Calculated properties

formula	space group	theory	remark	heat of formation [eV/atom]
orthorhombic lutetium tantalate (LuTaO4)	No. 36	HSE06	-	-3.27
Ag5Pt	Pmmm	r2SCAN+SOC	doubtful: it includes the strain energy of another functional's geometry	0.00
rhombohedral V2WTi2	No. 166	SevenNet-l3i5 (machine-learned potential)	-	-0.10
orthorhombic NbMo2Si6	No. 21	N12	-	-0.76
orthorhombic Y2Ir2Cd	No. 71	PBEsol	-	-0.65
rhombohedral Hf2Nb5	No. 166	HSE06	-	0.12
WCu2Al	P4/mmm	TM	-	0.06
hexagonal V4AuC2S	No. 187	r2SCAN	-	-0.68
hexagonal K2NaBi	No. 194	PBEsol	-	-0.40
CaNi2LiZn2	P-3m1	HSE06	-	-0.12
tetragonal LaLuP2	No. 123	PBEsol	-	-1.49
tetragonal Mg2GeSiP4	No. 82	r2SCAN+D3(BJ)-ATM	-	-0.46
orthorhombic Cd2ZnSe3	No. 36	PET-OMat-S (machine-learned potential)	-	-0.64
YTeCl	P4/nmm	PBEsol	-	-1.82
cubic ordered In0.75Ga0.25N	No. 215	LDA	-	-0.28
orthorhombic PdNi2AgIn2	No. 65	PBEsol	-	-0.05